C10H16Li4N2O10 (space group P-1) / r2SCAN+rVV10 / shortest O–H bond length 0.97 Å / shortest C–H bond length 1.09 Å / shortest C–O bond length 1.25 Å / shortest C–N bond length 1.46 Å / shortest Li–O bond length 1.88 Å
Y2(CN2)3 (space group R-3c) / DFT-r2SCAN / density of states effective mass for electrons 5.2 mₑ / effective density of states in the conduction band at 300 K 3e+20 per cm³ / splitting between the lowest and second-lowest conduction bands 0.00 eV / mh* 2.9 mₑ / effective hole mass for density of states calculations 12 mₑ / effective density of states in the valence band at 300 K 1.1e+21 per cm³
LiCoBr3 (space group Ama2) / r2SCAN+U+rVV10 / electron band mass 10.00 mₑ
Zr3Zn (space group Pm-3n) / DFT-r2SCAN / mean atoms-in-molecules (AIM) charge on Zr 0.50 e / mean atoms-in-molecules (AIM) charge on Zn -1.50 e
Ca4CuP3 (space group P63/mmc) / DFT-r2SCAN / density of states effective mass for electrons 5.0 mₑ / effective density of states in the conduction band at 300 K 2.8e+20 per cm³ / splitting between the lowest and second-lowest conduction bands 0.00 eV / mh* 0.48 mₑ / effective hole mass for density of states calculations 1.5 mₑ / effective density of states in the valence band at 300 K 4.5e+19 per cm³
MnCoSb (space group P4/nmm) / DFT-r2SCAN / unscreened Drude plasma frequency ħω_p 4.71 eV / minimum Drude plasma frequency over polarization directions 4.27 eV / lowest bulk plasmon energy 15.29 eV / solar absorptance of an opaque sample 47 % / daylight transmittance of a 10 nm film 33 % / spectral width of the hyperbolic regime 0.00 eV
Cu2Fe3P6TeO24 (space group P1) / r2SCAN+U / formation energy -1.98 eV per atom
AuGe2SiP4 (space group Fmm2) / DFT-r2SCAN / real part of the dielectric function at 633 nm 14 / imaginary permittivity ε″ at 633 nm 9.5
LaCrTeO6 (space group P-31c) / r2SCAN+U / separation of the two highest valence bands in the VBM spin channel 0.00 eV
Pd6GeSi2 (space group P-62m) / DFT-r2SCAN / Pd 4d projected DOS at the Fermi level (states/eV per Pd atom) 0.11 / Ge 4s projected DOS at the Fermi level (states/eV per Ge atom) 0.038 / Ge 4p projected DOS at the Fermi level (states/eV per Ge atom) 0.22 / Si 3p projected DOS at the Fermi level (states/eV per Si atom) 0.26
Pd6AgGe (space group P4/mmm) / DFT-r2SCAN / formation energy -0.18 eV per atom
Mg5Rh2Pt (space group Pbam) / DFT-r2SCAN / unscreened Drude plasma frequency ħω_p 3.74 eV / minimum Drude plasma frequency over polarization directions 3.45 eV / lowest bulk plasmon energy 13.64 eV / Q_LSP (−ε′/ε″) at 633 nm 0.15 / solar absorptance of an opaque sample 38 % / daylight transmittance of a 10 nm film 26 %
MgPt2Zn (space group I4/mmm) / DFT-r2SCAN / mean atoms-in-molecules (AIM) charge on Mg 1.63 e / mean atoms-in-molecules (AIM) charge on Pt -1.09 e / mean atoms-in-molecules (AIM) charge on Zn 0.54 e
Ti3VMo4 (space group Immm) / DFT-r2SCAN / real part of the dielectric function at 633 nm -5.0 / imaginary permittivity ε″ at 633 nm 27
VMoSi4 (space group C2/m) / DFT-r2SCAN / formation energy -0.43 eV per atom
Hf10NiSnSb4 (space group I422) / DFT-r2SCAN / Sb-site Vzz 13.8 ×10²¹ V/m² / antimony electric field gradient (EFG) asymmetry parameter 0.71 / size of the Sb NMR quadrupolar coupling CQ 181 MHz / position of the highest-frequency peak in the antimony NQR spectrum 50.2 MHz
AgZnGa6 (space group C2/m) / DFT-r2SCAN / average Bader volume of Ag 20.2 Å3 / average Bader volume of Zn 16.0 Å3 / average Bader volume of Ga 18.3 Å3
Sc3Rh4P4 (space group Immm) / DFT-r2SCAN / DOS at EF 0.38 per eV per atom
BaAg2AsTe4 (space group I222) / r2SCAN+rVV10 / ε″ (interband, 0.5 eV) 2.4 / ε″ (interband, 0.75 eV) 2.7 / ε″ (interband, 1 eV) 5.5 / ε″ (interband, 1.25 eV) 6.0 / ε″ (interband, 1.5 eV) 11 / ε″ (interband, 2 eV) 11
Gd2Co7-type Y2Ni7 / DFT-r2SCAN / distance to the convex hull 0.0 meV per atom / cohesion energy 4.87 eV per atom / calculated density 7.86 g/cc
MnRh6Sn (space group P4/mmm) / DFT-r2SCAN / mean atoms-in-molecules (AIM) charge on Mn 0.92 e / mean atoms-in-molecules (AIM) charge on Rh -0.30 e / mean atoms-in-molecules (AIM) charge on Sn 0.90 e
C3H12Li2N6O7S (space group C2/c) / r2SCAN+rVV10 / electron effective mass along a direction 19° from [10−1] 1.4 mₑ / me* along b 1.5 mₑ / electron effective mass along a direction 25° from [101] 4.7 mₑ
RhZn7 (space group Fm-3m) / DFT-r2SCAN / 4d orbital population per Rh atom (occupied states) 8.8 / Rh 4d-band center vs. EF (occupied states) -2.56 eV / 3d orbital population per Zn atom (occupied states) 10 / Zn 3d-band center vs. EF (occupied states) -7.90 eV
SrY2In2 (space group P4/mbm) / DFT-r2SCAN / bulk elastic modulus 47 GPa